Compound; Symmetry; Theory; Computed band gap [eV]
ZnPd3O6; Cmmm; HSE06; 1.1
Li₂VF₆; R3̄, No. 148; HSE06; 3.4